W₂SSe₂Te in P3m1, +1.6% biaxial strain parallel to (0001) | HLE17 | calculated minimum direct energy gap 0.416 eV